Simulation summary

At the DFT (r2SCAN) level, crystalline WYC2 in contact with amorphous HfO2, with 4.5 O/nm² at the interface (remark: a learned potential made the glass; this method failed its lab check) shows an effective work function of 3.684 eV. At the DFT (r2SCAN) level, crystalline Nb3TaC4 in contact with amorphous HfO2, with 4.5 O/nm² at the interface (remark: a learned potential made the glass; this method failed its lab check) shows an effective work function of 3.905 eV. At the DFT (r2SCAN) level, largely disordered NbTl in contact with amorphous ZrO2, with 2 O/nm² at the interface (remark: a learned potential made the glass; this method failed its lab check) shows an effective work function of 3.855 eV. At the DFT (r2SCAN) level, CoPt in contact with amorphous HfO2 (remark: a learned potential made the glass; this method failed a lab check: effective work function on HfO₂) shows an effective work function of 4.768 eV. At the DFT (r2SCAN) level, crystalline ReRh in contact with amorphous HfO2, with 2 O/nm² at the interface (remark: a learned potential made the glass; this method failed its lab check) shows an effective work function of 4.679 eV. According to DFT (r2SCAN), crystalline NbZrC2 on amorphous Al2O3 with 2 O/nm² between them (remark: a learned potential made the glass; this method failed its lab check) has an effective work function of 3.754 eV. According to DFT (r2SCAN), InNi in contact with amorphous ZrO2 (remark: a learned potential made the glass; this method failed a lab check: effective work function on HfO₂) has an effective work function of 4.096 eV. According to DFT (r2SCAN), crystalline Mo3W in contact with amorphous ZrO2, with 7 O/nm² at the interface (remark: a learned potential made the glass; this method failed its lab check) has an effective work function of 4.198 eV.